DFT results

Task: estimate the ωB97M-V//ωB97X-D3(BJ) result for gaseous LaOF (name: fluorooxolanthanum) (remark: the ion may have a lower form).
Answer: La 6s share of the extra electron's orbital in the relaxed anion 59 %, La 5d share of the extra electron's orbital in the relaxed anion 6 %, share of the extra electron's orbital in the relaxed anion that lies outside the free atoms' occupied shells 34 % and root-mean-square radius of the extra electron's orbital in the relaxed anion 3.2 Å

Task: estimate the ωB97M-V//ωB97X-D3(BJ) result for gaseous La(SH)2 (name: bis(sulfanyl)lanthanum) (remark: a ground state's spin is unsure).
Answer: La 6s share of the extra electron's orbital in the relaxed anion 65 %, La 5d share of the extra electron's orbital in the relaxed anion 25 %, share of the extra electron's orbital in the relaxed anion that lies outside the free atoms' occupied shells 7 % and root-mean-square radius of the extra electron's orbital in the relaxed anion 2.7 Å